First-principles data

Formula, Symmetry, Case, expt., Functional, Remark, Result
ordered Mg0.5Hg0.5Se, No. 160, "+1.6% biaxial strain in (0001), no Poisson relaxation", -, MACE-MPA-0 (machine-learned potential), without LO-TO splitting, highest optical phonon frequency at Γ 253 cm-1
WMoCaSrO8, No. 82, +3% equibiaxial strain in (001), -, DFT (PBE), doubtful, average electron effective mass 3.04 m_0
Co4WNb, No. 216, "uniaxial ε_[001] = +3%, ε⊥ = 0", -, DFT (PBEsol), -, average nearest-neighbor distance 2.459 angstrom; min. Co–1NN distance 2.320 angstrom; longest Co bond length in the first coordination shell 2.369 angstrom
ordered Sb2S0.5Se2.5, -, 2D form, -, HSE06@PBE, -, calculated lowest direct band-gap energy E_dir 1.196 eV
ordered Hf0.5Zr0.5O2, No. 115, -2.25% equibiaxial strain in (001), -, HSE06@PBE, -, calculated bandgap energy 6.40 eV
Sr2HfSnO6, P4/mmm, -, -, DFT (PBEsol), -, calculated bandgap energy 2.34 eV
Fe2CoPd, P4/mmm, on the lattice of Fe2CoNi, -, DFT (PBEsol), -, density of states N(E) averaged over approximately EF ± 0.4 eV 1.202 states/eV per atom; near-EF spin polarization 7.01 %; max. atomic spin moment ms 2.689 Bohr magnetons
Tl3Ru, No. 136, -, -, DFT (PBEsol), without LO-TO splitting, highest optical phonon frequency at Γ 212 cm-1
NbTa2N3, No. 164, -, -, DFT (PBEsol), -, ΔEf -1.16 eV/atom
MgCdZn2O4, Amm2, +2.4% biaxial strain in the (001) plane, -, MS2, -, average electron effective mass 0.18 m_0
AlCo2Tb5, No. 140, -, -, DFT (PBE), -, V/N 23.7 Å3/atom
zirconium mononitride, No. 194, +0.75% equibiaxial strain in (10-10), -, revPBE, doubtful, average vF 4.524 10⁵ m/s
Sn3Ge3P8, R-3m, -, -, DFT (PBE), -, density of states N(E) averaged over approximately EF ± 0.4 eV 0.491 states/eV per atom; Hill shear modulus 10.88 GPa; E_VRH 30.93 GPa; C11 85.32 GPa; C12 58.48 GPa; C13 53.79 GPa
NiPtCo6Fe6, No. 99, +0.5% equibiaxial strain in (100), -, DFT (PBE), -, V/N 11.8 Å3/atom
Sr2TiNbO6, P4/mmm, "+1.5% uniaxial strain along [100], other dimensions held", -, PET-MAD-S 1.6 (machine-learned potential), -, ΔE vs. the undeformed cell 2.956 meV/atom; uniaxial tensile stress (negative in compression) 4.893 GPa
CaNa2OF2, No. 123, -1% equibiaxial strain in (001), -, DFT (PBEsol), without LO-TO splitting, highest optical phonon frequency at Γ 393 cm-1
ordered Sn0.5Si0.5C, No. 115, "+3% biaxial strain in (110), no Poisson relaxation", -, HSE06@PBE, -, calculated bandgap energy 1.67 eV
CrVB7C, No. 6, -, -, MACE-MPA-0 (machine-learned potential), -, ΔEf -0.19 eV/atom
TaTi, No. 123, -, -, SCAN, -, V/N 17.4 Å3/atom
AlGa5N2P4, No. 8, -3% axial strain in the [010] direction, -, DFT (PBEsol), -, longest N bond length in the first coordination shell 2.051 angstrom; average Poisson strain 0.654 %
SnMg4GeSi2O12, No. 1, +2% equibiaxial strain in (100), -, DFT (PBEsol), -, ΔE vs. the undeformed cell 3.953 meV/atom; avg. in-plane stress (+ = tension) 2.906 GPa
NbTiN2, No. 123, +1.5% [110]/[001] shear strain, -, DFT (PBEsol), -, average nearest-neighbor distance 2.146 angstrom; min. Ti–1NN distance 2.146 angstrom; longest Ti bond length in the first coordination shell 2.154 angstrom
TiSSe, No. 186, -, -, PBE+D3(BJ), -, ρ 4.417 g/cm^3; average nearest-neighbor distance 2.451 angstrom; cell length a 3.416 angstrom; c 11.82 angstrom; mean distance d_avg of the 6 nearest atoms from the Ti site 2.477 angstrom
rock-salt vanadium monocarbide, No. 225, "+1.6% biaxial strain in (001), no Poisson relaxation", -, DFT (PBEsol), without LO-TO splitting, highest optical phonon frequency at Γ 566 cm-1
Sn2LaKO6, No. 38, +2% equibiaxial strain in (010), -, HSE06@PBE, -, calculated bandgap energy 2.38 eV
Li2BiAsF12, P-1, +0.8% biaxial strain in the (001) plane, -, DFT (PBE), -, longest As bond length in the first coordination shell 1.769 angstrom; lattice strain Δd/d0 of the (001) planes -0.336 %
Mo2S2SeTe, No. 156, -0.5% equibiaxial strain in (0001), -, PBE+rVV10L, -, V/N 20.4 Å3/atom
ordered NiS0.5Se0.5, No. 115, -, -, r2SCAN meta-GGA, -, density of states N(E) averaged over approximately EF ± 0.4 eV 1.018 states/eV per atom
In5RhSm, No. 123, -, -, DFT (PBEsol), -, V/N 22.7 Å3/atom
Sn3Si5C4Ge4, No. 156, -, -, r2SCAN meta-GGA, -, density of states N(E) averaged over approximately EF ± 0.4 eV 0.126 states/eV per atom
FeSb3, Im-3, on the lattice of RhSb3, "FeSb3 (skutterudite, Im-3): band gap 0.02 eV (approximate, from transport; annealed multilayer film, electrical transport)", DFT (PBE), -, calculated bandgap energy 0.00 eV
Pb3Ba, No. 166, -, "a = 7.287, c = 25.77 Å (hR9), density 9.62 g/cm³ (Mg3In type, single crystal, X-ray density, single-crystal X-ray diffraction)", r2SCAN meta-GGA, -, cell length a 7.393 angstrom; c 26.10 angstrom; ρ 9.180 g/cm^3; average nearest-neighbor distance 3.381 angstrom; min. Ba–1NN distance 3.697 angstrom; longest Ba bond length in the first coordination shell 3.758 angstrom